When the reaction O-SiHCl2* + NH3 → O-SiCl2(NH2)* + H2 (co-reactant's ligand exchange; following O-H* + SiHCl3 → O-SiHCl2* + HCl; the grafted Si is bonded to one O of the surface) on α-cristobalite SiO2(101) surface with 4.9 single silanol groups/nm² (1.63 nm² cell) is calculated with transition-state theory on HSE06-D3(BJ)//r2SCAN+rVV10 with a CCSD(T) cluster correction (remark: r2SCAN+rVV10 missed its lab check on barriers), the log10 of the rate of crossing the barrier in s⁻¹ (from the gas at 1 Torr, per free site, 100 °C) is -12.9, the log10 of the rate of crossing the barrier in s⁻¹ (from the gas at 1 Torr, per free site, 200 °C) is -10.0, the log10 of the rate of crossing the barrier in s⁻¹ (from the gas at 1 Torr, per free site, 300 °C) is -8.1, the log10 of the rate of crossing the barrier in s⁻¹ (from the gas at 1 Torr, per free site, 400 °C) is -6.8, the log10 of the rate constant of crossing the barrier in s⁻¹ (from the adsorbed state, 100 °C) is -8.8 and the log10 of the rate constant of crossing the barrier in s⁻¹ (from the adsorbed state, 200 °C) is -4.4.
When the etch step (*Si)(*SiH)2Si• + CF3I(g) → (*Si)(*SiH)2SiI + CF3(g) (the dangling bond taking I from CF3I) on slab of Si(110) whose top-layer atoms are each capped with one H (1.25 nm² cell) is calculated with transition-state theory on HSE06-D3(BJ)//r2SCAN+rVV10 (remark: this method missed its lab check on barriers; a barrierless path may exist; semilocal DFT tends to lower or remove radicals' barriers; the saddle may be that of another motion), the log10 of the rate of crossing the barrier in s⁻¹ (from the gas at 1 Torr, per free site, 250 °C) is 3.6 and the log10 of the rate of crossing the barrier in s⁻¹ (from the gas at 1 Torr, per free site, 600 °C) is 2.8.